Calculated properties

| compound | system | theory | mean length of its Si-Si bonds to the surface (before the kick) [Å] |
|---|---|---|---|
| H-passivated 2×1 Si(100) surface with each dimer atom capped by a single H | recoil ejection of Si from the surface, kick along the outward normal to the Si atom, which has 4 Si-Si bonds to the surface and lies 2.61 Å below the highest atom, 1.18 nm² cell at 0 K | DFT-r2SCAN | 2.36 |